DFT results

Br at the Σ5 (310)[001] symmetric tilt grain boundary in bcc Mo (most stable interstitial site, one solute atom per 0.78 nm²) was studied in DFT-r2SCAN (remark: this method missed its lab check), where its segregation energy relative to a substitutional site in bulk Mo (negative = favorable segregation) equals -0.51 eV.